Computed values

When a Sn atom (bonded to 3 Ru of the surface) of reacted SnCl4 (split into Sn (on Ru) and 4 × Cl (on Ru)) on Ru(0001) (clean surface) (adsorbed at a surface density of 0.99 × 10¹⁴ per cm²) is calculated with r2SCAN ΔSCF on r2SCAN+rVV10 geometries (remark: its lab check passed, but had no case like this; its calibration, in a metal, may not carry over; other products may be lower), the Sn 3d5/2 core-electron binding energy (CEBE) from EF on a scale anchored to one measured line is 484.50 eV.
We ran r2SCAN ΔSCF on r2SCAN+rVV10 geometries on a Sn atom (bonded to 3 N and C) of gaseous tris(dimethylamido)(isopropyl)tin (Sn(iPr)(NMe2)3) (isolated molecular species) (remark: its calibration, in a metal, may not carry over) and found that its EB(Sn 3d5/2) (E_vac = 0, calibrated to one experimental line) is 491.26 eV.
We ran r2SCAN ΔSCF on r2SCAN+rVV10 geometries on a Sn atom (bonded to 4 Cl, and to O of the surface) of intact adsorbed SnCl4 on α-cristobalite SiO2(101) with 4.9 single silanols per nm² (coverage 0.61 per nm²) (remark: its lab check passed, but had no case like this; its calibration, in a metal, may not carry over) and found that its tin 3d5/2 ionisation energy referred to the adsorbate-free surface's vacuum level after calibration against a single measured line is 493.95 eV.
We ran RPBE ΔSCF on r2SCAN+rVV10 geometries on a Sn atom (bonded to 4 N, and to 2 Ir of the surface) of intact adsorbed Sn(NMe2)4 on Ir(111) (clean surface) (adsorbed at a surface density of 0.98 × 10¹⁴ per cm²) (remark: its lab check passed, but had no case like this; partly dissociated, with a bond stretched by over 18%; its calibration, in a metal, may not carry over; at best metastable, as a reacted form is lower) and found that its Sn 3d5/2 core-electron binding energy (CEBE) from EF on a scale anchored to one measured line is 485.04 eV.
We ran r2SCAN ΔSCF on r2SCAN+rVV10 geometries on a Sn atom (bonded to 4 O) of gaseous tetramethoxotin (Sn(OMe)4) (isolated molecular species) (remark: its calibration, in a metal, may not carry over) and found that its EB(Sn 3d5/2) (E_vac = 0, calibrated to one experimental line) is 492.84 eV.
When hydroxylated rutile SnO2(110), with 4.7 terminal OH and 4.7 bridging OH per nm² is calculated with PBEsol ΔSCF on r2SCAN+rVV10 geometries (remark: its lab check passed, but had no case like this; its calibration, in a metal, may not carry over), the binding energy Eb of the 3d5/2 level of interior tin approximately 7 Å deep (with respect to the vacuum level, aligned to one measured peak) is 491.76 eV.
When a Sn atom (in ClSn; bonded to Cl, and to Ni of the surface) of reacted SnCl4 (split into Cl3Sn (on Al and Ni) and Cl (on Al and Ni)) on clean NiAl(110) slab (adsorbed at a surface density of 1.08 × 10¹⁴ per cm²) is calculated with RPBE ΔSCF on r2SCAN+rVV10 geometries (remark: its lab check passed, but had no case like this; its calibration, in a metal, may not carry over; other products may be lower), the Sn 3d5/2 core-electron binding energy (CEBE) from EF on a scale anchored to one measured line is 485.60 eV.
We ran PBEsol ΔSCF on r2SCAN+rVV10 geometries on a Sn atom (in C6H20N3Sn, which has no bond to the surface; bonded to 3 N) of reacted Sn(NMe2)4 (split into C6H20N3Sn (with H2 from the slab, with no bond to the surface) and C2H7N (with H from the slab, with no bond to the surface)) on (111)-oriented TiN with O on every N site of the next growth layer and H attached to one of every three such O atoms (adsorbed at a surface density of 1.08 × 10¹⁴ per cm²) (remark: its lab check passed, but had no case like this; an idealized termination; its calibration, in a metal, may not carry over; other products may be lower; the hole is probably overscreened in this small cell; a charge-transfer final state, so the main line may lie higher) and found that its Sn 3d5/2 core-electron binding energy (CEBE) from EF on a scale anchored to one measured line is 486.35 eV.